Calculations on hydroxylated tetragonal SrTiO3(001), SrO-ended, with 3.3 OH that bridge two Sr and 3.3 lattice OH per nm² with r2SCAN ΔSCF on r2SCAN+rVV10 geometries (remark: its lab check passed, but had no case like this; the real surface's full reconstruction is left out; the surface is metastable, as it has a lower form; its calibration, in a metal, may not carry over) yield a BE(Sr 3d5/2) relative to E_vac for interior atoms ~5 Å beneath the surface (single-line experimental calibration) of 136.10 eV and a BE(Ti 2p3/2) relative to E_vac for interior atoms ~5 Å beneath the surface (single-line experimental calibration) of 460.37 eV.